First-principles data

When nitrogen substituting for oxygen (site 2 of 3) in monoclinic AgInSe2O8 (C2/m, no. 12) (1 in 32) is calculated with RS-DDH, the calculated widest gap near the Fermi level is 3.381 eV, the calculated gap between filled and empty levels is 3.381 eV, the net spin moment of the cell is 1 μB and the largest spin moment on one atom is 0.509 μB.